Simulation summary

HSE06 gives Bi2RbCsS4 (C2, monoclinic) (shear strain of +1.2% between the [100] and [010] directions) a lowest optical phonon at the zone centre (negative if imaginary) of 35.20 cm⁻¹.
LC-ωPBE gives ZnSiP2 (zinc silicon phosphide) (P-4m2, tetragonal) a calculated band gap of 6.14 eV. Experimentally, ZnSiP2 (chalcopyrite, I-42d) has a band gap of 2.1 eV.
PBEsol predicts that Cd2SnSiBi4 (I-42m, tetragonal) (remark: without LO-TO splitting) has a highest zone-center phonon of 293 cm⁻¹.
GAM predicts that GaRu2Y3 (P4/mmm, tetragonal) has a formation energy of -0.33 eV per atom.
SevenNet-0 (machine-learned potential) gives TiMgBaSe4 (P4/nbm, tetragonal) a bulk modulus of 20 GPa.
PBEsol predicts that MoCu2 (I4/mmm) (on the lattice of NbCu2) has a resistivity times mean free path, ρλ (in the basal plane) of 5.904 10⁻¹⁶ Ω m² and a resistivity times mean free path, ρλ (along c) of 12.44 10⁻¹⁶ Ω m².
PET-OMat-S (machine-learned potential) predicts that Zn5MgSe4Te2 (P3m1, trigonal) has a volume of 26.2 Å³ per atom.
SOGGA gives hexagonal hafnium diboride (remark: without LO-TO splitting) a highest zone-center phonon of 838 cm⁻¹.
PBEsol gives TaW2B2 (P4/mbm, tetragonal) a bulk modulus of 323 GPa.
LDA predicts that LaYO3 (lanthanum yttrium oxide) (P-6m2, hexagonal) has a volume of 19.7 Å³ per atom.
vdW-DF2 predicts that ZrHfS3Te (P3m1, trigonal) has a formation energy of -1.54 eV per atom.
SG4 predicts that NiAs-type SnPt (-0.75% (0001) biaxial strain) has a calculated band gap of 0.00 eV. In the lab, unstrained SnPt (B8_1, P63/mmc) shows a band gap of 0 eV (a metal, no gap).